First-principles data

crystal & symmetry & system & functional & result \\
\hline
NbNiRhIn & F$\bar{4}$3m & - & r²SCAN & electronic density of states at the Fermi level N(E$_F$) 0.78 per eV per atom \\
TiAgAu & P4/nmm & - & r²SCAN & EFG V$_{zz}$ (Ti) 2.13 ×10²¹ V/m²; η of the EFG at Ti 0.00; unsigned quadrupole coupling constant (QCC) of Ti 12.7 MHz; maximum titanium nuclear quadrupole resonance (NQR) frequency 2.72 MHz; EFG V$_{zz}$ (Ag) 1.28 ×10²¹ V/m²; η of the EFG at Ag 0.00 \\
RbTlGa2F8 & I-4 & - & r²SCAN & m$_n$* parallel to the (001) plane 0.99 m0; c-axis electron effective mass 1.6 m0 \\
Bi2Si3O9 & P63/m & - & r²SCAN & 11 component of the elastic stiffness tensor in Voigt notation 139 GPa; 12 component of the elastic stiffness tensor in Voigt notation 19.0 GPa; 13 component of the elastic stiffness tensor in Voigt notation 33.4 GPa; 33 component of the elastic stiffness tensor in Voigt notation 83.6 GPa; 44 component of the elastic stiffness tensor in Voigt notation 43.1 GPa \\
Zr$_2$FePtBi$_2$ & I$\bar{4}$2d & - & r²SCAN & 11 component of the elastic stiffness tensor in Voigt notation 220 GPa; 12 component of the elastic stiffness tensor in Voigt notation 89.2 GPa; 13 component of the elastic stiffness tensor in Voigt notation 82.7 GPa; 33 component of the elastic stiffness tensor in Voigt notation 225 GPa; 44 component of the elastic stiffness tensor in Voigt notation 52.8 GPa; 66 component of the elastic stiffness tensor in Voigt notation 43.2 GPa \\
Sr$_3$Pt$_2$Ga$_3$ & Cmcm & - & r²SCAN & reflectivity (450 nm) 44 %; reflectivity (550 nm) 48 %; reflectivity (633 nm) 52 %; reflectivity (650 nm) 54 % \\
MgIr$_5$Al$_4$ & P4/mmm & - & r²SCAN & atomic volume 13.6 Å^3/atom \\
Ni2Pd & Pnma & - & r²SCAN & atomic volume 12.2 Å^3/atom \\
La$_3$AgFe$_4$O$_{12}$ & Pm & - & r2SCAN+U & formation energy per atom -2.32 eV/atom \\
LaScPd2Zn2 & P-3m1 & - & r²SCAN & partial DOS of La 5d states at E$_F$ per eV and La atom 1.14; partial DOS of La 4f states at E$_F$ per eV and La atom 0.15; partial DOS of Sc 3d states at E$_F$ per eV and Sc atom 1.43; partial DOS of Pd 4d states at E$_F$ per eV and Pd atom 0.15; partial DOS of Zn 3d states at E$_F$ per eV and Zn atom 0.008 \\
Zr$_4$AgIn & Cmmm & - & r²SCAN & EFG V$_{zz}$ (Ag) -7.07 ×10²¹ V/m²; η of the EFG at Ag 0.07; EFG V$_{zz}$ (In) -13.1 ×10²¹ V/m²; η of the EFG at In 0.07; unsigned quadrupole coupling constant (QCC) of In 244 MHz; maximum indium nuclear quadrupole resonance (NQR) frequency 40.6 MHz \\
Zr$_4$TiSiSb$_2$ & I4/mcm & - & r²SCAN & plasma frequency 2.35 eV; Fermi-surface rms average of v$_F$ 2.49 ×10⁵ m/s; product of electrical resistivity ρ and carrier mean free path λ 24.6 ×10⁻¹⁶ Ω m²; ħω_p,min 1.89 eV; largest principal value of ω$_p$ 3.06 eV; product of resistivity and electron mean free path along the most favourable axis 15.4 ×10⁻¹⁶ Ω m² \\
Pt$_3$Si & P2$_1$/m & - & r²SCAN & first-neighbor distance r(Pt–Si) 2.43 Å \\
TlHgIBr2 & P21/m & - & r2SCAN+rVV10 & atomic volume 35.4 Å^3/atom \\
F7Rb3U & Cm & - & r2SCAN+U & formation energy per atom -3.50 eV/atom \\
C$_{10}$H$_5$BrCl$_2$N$_2$ & P2$_1$ & - & r2SCAN+rVV10 & EFG V$_{zz}$ (Br) 79.3 ×10²¹ V/m²; η of the EFG at Br 0.16; unsigned quadrupole coupling constant (QCC) of Br 592 MHz; maximum bromine nuclear quadrupole resonance (NQR) frequency 297 MHz \\
BiSe2 & P1 & - & r2SCAN+rVV10 & atomic volume 30.5 Å^3/atom \\
YMnSi$_2$ & P2$_1$/m & - & r²SCAN & largest local spin moment inside an integration sphere 2.67 μ_B \\
YSc$_2$Zn & Immm & - & r²SCAN & average Bader volume of Y 19.9 Å³; average Bader volume of Sc 18.7 Å³; average Bader volume of Zn 32.3 Å³ \\
Li$_4$SnIrO$_6$ & C2 & - & HSE & computed electronic band gap 1.71 eV \\
RbCuPaSe$_3$ & Cmcm & - & r2SCAN+rVV10 & electron DOS mass m$_{de}$ 9.4 m0; effective density of states in the conduction band at room temperature 7.2e+20 cm^-3; energy distance to the next-lowest conduction band with the same spin orientation 0.00 eV; DOS effective mass m*$_{DOS}$ (holes) 24 m0; effective density of states in the valence band at room temperature 2.9e+21 cm^-3; E(VB) − E(VB−1) in the spin channel of the valence-band maximum 0.00 eV \\
YPS & Pnma & - & r²SCAN & Y 4d orbital occupancy per atom 1.9; P 3p orbital occupancy per atom 3.5; S 3p orbital occupancy per atom 4.7; normalized first moment of the occupied S 3p projected density of states about E$_F$ -3.05 eV \\
La3Cu2Zn4 & C2/m & - & r²SCAN & 46 component of the elastic stiffness tensor in Voigt notation -1.2 GPa \\
LaIrPdSn2 & P4/nmm & 193Ir Mössbauer spectrum & r²SCAN & Ir Mössbauer isomer shift with respect to iridium metal 0.21 mm/s \\